We ran DFT-r2SCAN on Pt3Mg2La3 (space group P6_3/mcm) and found that its interband imaginary permittivity ε″ at 0.5 eV is 67, its interband imaginary permittivity ε″ at 0.75 eV is 61, its interband imaginary permittivity ε″ at 1 eV is 52, its interband imaginary permittivity ε″ at 1.25 eV is 28, its interband imaginary permittivity ε″ at 1.5 eV is 20 and its interband imaginary permittivity ε″ at 2 eV is 12.
We ran DFT-r2SCAN on Ga4Cu3PtSr2 (space group P-4m2) and found that its plasma energy is 5.26 eV, its Fermi velocity v_F (rms) is 6.69 ×10⁵ m/s, its interconnect figure of merit ρλ is 12.5 ×10⁻¹⁶ Ω m², its lowest free-carrier plasma energy is 3.60 eV, its max. plasma freq. is 5.91 eV and its ρ × λ (best axis) is 9.70 ×10⁻¹⁶ Ω m².
We ran DFT-r2SCAN on θ-tantalum mononitride and found that its per-atom electron population of the occupied Ta(5d) states is 3.3, its occupied Ta 5d band center relative to the Fermi level is -3.93 eV, its per-atom electron population of the occupied N(2p) states is 4.1 and its occupied N 2p band center relative to the Fermi level is -5.75 eV.
We ran DFT-r2SCAN on Ru2Ga2Cu3CaO12 (space group Pn-3) and found that its calculated smallest direct gap is 0.53 eV.
When NaSrLaF6 (space group P3) is calculated with r2SCAN+SOC, the SO split-off energy is 0.12 eV, the hole-band spin splitting is 0.00 meV and the spin-splitting energy ΔE (CB) is 1 meV.
We ran DFT-r2SCAN on NaGaSiO4 (space group P63) and found that its mean Bader atomic volume of sodium is 9.0 Å3, its mean Bader atomic volume of gallium is 8.7 Å3, its mean Bader atomic volume of silicon is 2.8 Å3 and its mean Bader atomic volume of oxygen is 17.5 Å3.
We ran DFT-r2SCAN on PtNi (space group P2/m) and found that its average net Bader charge per Ni atom is 0.36 e and its average net Bader charge per Pt atom is -0.36 e.
When ordered CsCeTe0.5S1.5 (space group P3m1) is calculated with r2SCAN+rVV10, the m_e* is 1.90 m_0.
We ran DFT-r2SCAN on LiEu3SiO4Cl3 (space group Pmna) and found that its B/G is 1.97, its speed of sound (longitudinal) is 4.07 km s⁻¹, its sound velocity v_T (shear mode) is 2.24 km s⁻¹, its Debye-averaged speed of sound is 2.50 km s⁻¹, its Θ_D is 281 K and its minimum lattice thermal conductivity κ_min is 0.68 W m-1 K-1.
We ran r2SCAN+U on Cs3NpBr6 (space group P21/c) and found that its depth of the opposite-spin VBM below the overall VBM is 1.59 eV and its conduction band edge splitting ΔE_c between spin channels is 0.73 eV.
We ran DFT-r2SCAN on YLa5S6 (space group C2/m) (remark: metallic, and in good metals electrons carry most of the heat) and found that its B/G is 2.04, its speed of sound (longitudinal) is 5.11 km s⁻¹, its sound velocity v_T (shear mode) is 2.78 km s⁻¹, its Debye-averaged speed of sound is 3.10 km s⁻¹, its Θ_D is 317 K and its minimum lattice thermal conductivity κ_min is 0.70 W m-1 K-1.
When MnC5O5I (space group Cmcm) is calculated with r2SCAN+U+rVV10 shifted to the HSE06 gap, the refractive index for 589 nm light polarised parallel to the a-axis is 1.93, the refractive index along the b axis at 589 nm is 1.97 and the refractive index n_c at 589 nm is 1.87.